First-principles data

Calculations on Hf₂PdSb₃ (P-4m2) (r2SCAN structure) with LAK yield an average carrier speed at the Fermi level of 6.41 ×10⁵ m/s.
Calculations on LuPtSn (P-62m) (r2SCAN structure) with LAK yield an average carrier speed at the Fermi level of 6.07 ×10⁵ m/s.
Calculations on In3S4 (Fd-3m) (r2SCAN structure) with r²SCAN yield an average carrier speed at the Fermi level of 6.11 ×10⁵ m/s.
With r²SCAN, we obtain for Sr₃Rh₈B₆ (Fmmm) (r2SCAN structure, axes a < b < c) an average carrier speed at the Fermi level of 4.85 ×10⁵ m/s.
With HSE, we obtain for LaNiZn (P-62m) (r2SCAN structure) an average carrier speed at the Fermi level of 4.75 ×10⁵ m/s.
With HSE, we obtain for LiPtIn₂ (Fm-3m) (r2SCAN structure) an average carrier speed at the Fermi level of 14.1 ×10⁵ m/s.
Calculations on Li₂AuIn (F-43m) (r2SCAN structure) with HSE yield an average carrier speed at the Fermi level of 12.7 ×10⁵ m/s.
Calculations on Li2CdSn (Fm-3m) (r2SCAN structure) with r2SCAN+SOC (remark: the lattice has imaginary phonons at 295 K in one or more functionals) yield an average carrier speed at the Fermi level of 10.9 ×10⁵ m/s.